DFT results

formula & space group & case & method & remark & result \\
\hline
polar Pca2₁ phase of HfO$_2$ with 6.25 cat.% Sc and compensating vacancies on 1.56% of O sites & - & film orientation (111), +1% biaxial strain, Hf$_{30}$Sc$_2$O$_{63}$ simulation cell, one quasi-random structure & r2SCAN+rVV10 & - & effective coordination number of scandium 6.1 \\
corundum (aluminium oxide) & - & interstitial O adjacent to La at the Al position, charge +1, spin 1/2, about C1 symmetry, nucleus: O with 1 O at 1.32 Å, 2 Al at 1.89 to 2.09 Å and 1 La at 2.61 Å, 1.32 Å from the atom with the most spin & HSE06 & - & smallest-magnitude principal value of the ¹⁷O hyperfine tensor 29.4 MHz; intermediate-magnitude principal value of the ¹⁷O hyperfine tensor 32.2 MHz; oxygen-17 hyperfine interaction tensor eigenvalue farthest from zero -141 MHz; core spin-polarisation contribution to A$_{iso}$(¹⁷O) 45.6 MHz \\
HCHO* → HCO* + H* on Mo(110) precovered with 4.5 N(CH$_3$)$_2$/nm² & - & periodic surface cell of 1.12 square nanometres & optB88-vdW//rev-vdW-DF2 & the same calculation in rev-vdW-DF2 missed its lab check on clean surfaces' barriers; the layer rearranges into a higher form than its reference, and a lower one may exist & E$_a$ from the adsorbed reactant 0.61 eV; reverse activation energy relative to the separately adsorbed products 0.96 eV; change in apparent activation energy relative to the clean surface, both measured from the gas phase 0.57 eV \\
gas-phase ligand-exchange reaction IrCl3 + SiH3N(CH3)2 → Ir(N(CH3)2)Cl2 + SiH3Cl & - & - & ωB97M-V//ωB97X-D3(BJ) & not checked against measurements; strong spin-orbit coupling is left out & Δ‡H at 298 K (singlet PES, referenced to separated reactants) -65.3 kJ mol⁻¹ \\
rutile tin(IV) oxide & - & interstitial H atom adjacent to Zn at the Sn position, ground-state structure at each charge state q & HSEsol & not checked against measurements & V$_{rel}$ (q = 0) 3.2 Å^3 \\
tungsten mononitride (WN) & Pm$\bar{3}$m & Rh at the W position & PBEsol on r2SCAN geometries & not checked against measurements & Rh impurity formation energy, referenced to bulk Rh and bulk W 2.16 eV \\
a-Cu$_2$Al$_3$ & - & quenched from the melt & PBEsol & a learned potential made the glass & typical nearest-neighbor distance r$_{NN}$ among Cu atoms 2.52 Å; typical Cu–Al distance (closest Al to each Cu) 2.46 Å; typical nearest-neighbor distance r$_{NN}$ among Al atoms 2.71 Å \\
amorphous Ga-Zn oxide (Ga:Zn = 1:2) & - & O atom (bonded to 4 Zn; 2.81 Å from the defect) at an O vacancy (charge 0; the missing O was bonded to 1 Ga and 3 Zn; nearest metals Zn at 1.4 Å, Ga at 1.7 Å, Zn at 1.9 Å, Zn at 2.4 Å and Zn at 3.4 Å) & LAK on r2SCAN geometries & such values missed their lab check; a learned potential made the glass & nuclear quadrupole coupling constant C_Q of ¹⁷O -1.60 MHz \\